Simulation summary

1. monoclinic hafnium oxide, substitutional silver on the hafnium site, charge -1: r²SCAN (remark: such values missed their lab check) initial-state O 1s binding-energy shift from the perfect crystal (one atom 3.1 Å from the defect's centre) -0.07 eV, initial-state O 1s binding-energy shift from the perfect crystal (one atom 3.2 Å from the defect's centre) -0.11 eV